DFT results

Y6GeV5O24 in I-4m2 was studied in r²SCAN+U (remark: the magnetic order is undecided), where its net magnetization equals 0.0 μ_B/atom.
Within r²SCAN+rVV10, SnSe2 in P42/nmc is found to have a shear modulus μ of 13 GPa and an elastic modulus (E) of 34 GPa.
Tb2CdTe4 in #227 was studied in r²SCAN+rVV10, where its formation energy equals -1.3 eV/atom.
Within r²SCAN+rVV10, TlRhO2(OH)2 in #6 is found to have a formation energy of -0.9 eV/atom.
The (10-1) surface of Sc2ZrMoN4 in #13 (sites: 2) was studied in RPA, on RPBE's structures, where its RPA adsorption energy of CO equals -1.13 eV.
RhInSn in #216 was studied in PBEsol, where its mean atomic volume equals 21 Å3/atom.
The (3-2-12) surface of aktashite (Cu6Hg3As4S12) was studied in r2SCAN (remark: may be polar), where its specific surface energy equals 0.4 J/m².
Within r²SCAN+rVV10, GdBi17Sb6Se36 in Pm is found to have a formation energy of -0.4 eV/atom.
Within r2SCAN, Hf5Sn2B8 in #164 is found to have a net magnetization of 0.0 μ_B/atom.
The (112) surface of GdNb2O6 in P-1 was studied in r²SCAN+rVV10, where its semilocal electron affinity χ = E_vac − EC equals 3.15 eV and its ionization potential (semilocal DFT) equals 3.66 eV.
Within LDA, Sc6Nb21C26 in Fm-3m is found to have a net magnetization of 0.0 μ_B/atom.
Within PBEsol, MgSc2O4 in #227 is found to have a net magnetization of 0.0 μ_B/atom.